Computed values

Ca4Ag4Bi3Sb [I4mm, No. 107] | PET-OMAD-S (machine-learned potential) | formation energy -0.6 eV per atom
IrCo4Al5 [P4/mmm, No. 123] | r2SCAN | formation energy -0.6 eV per atom
V3Fe4Ga [Pmmm, No. 47] | rVV10 | formation energy -0.2 eV per atom
PtNi2In [I-4m2, No. 119] | AM05 (remark: doubtful: it includes the strain energy of another functional's geometry) | formation energy -0.2 eV per atom
TiWO4 [C2/m, No. 12] | r2SCAN | formation energy -2.5 eV per atom
Sr3TiFe2O9 [P4/mmm] | r2SCAN | formation energy -2.7 eV per atom
MgLaNi2P2 [P-3m1, No. 164] | HSE06 | formation energy -1.0 eV per atom
RuSi2 [P4/mmm, No. 123] | WC | formation energy -0.4 eV per atom [expt.: RuSi2 (phase not stated): formation enthalpy = -16 kcal/mol, or -0.231 eV/atom (298 K)]
MgCdHg4Se2Te4 [C2, No. 5] | PBEsol (remark: doubtful: it relaxed to a cell whose proportions differ from the given one's by over 8%) | formation energy -0.3 eV per atom
MgPb3S3Se [R3m, No. 160] | BLYP | formation energy -0.8 eV per atom
Cd4Hg2SeTe5 [Cm, No. 8] | PBEsol | formation energy -0.3 eV per atom
Al2Cu [I4/mmm, No. 139] | PBEsol+D3(BJ) (remark: doubtful: it includes the strain energy of another functional's geometry) | formation energy -0.1 eV per atom [expt.: Al2Cu (I4/mcm): formation enthalpy = -9.75 kcal/mol, or -0.141 eV/atom (298 K)]